Calculated properties

crystal & space group & functional & lowest zone-center optical phonon frequency (negative if imaginary) [cm⁻¹] \\
\hline
Mg2Rh2Zn & P4/mbm & DFT-PBEsol & 77.85 \\